First-principles data

r²SCAN run on Mg-Pd-In compound Mg6PdIn2 (space group P-62m) finished: quadrupole coupling size (In) = 232 MHz, highest NQR line (In) = 38.7 MHz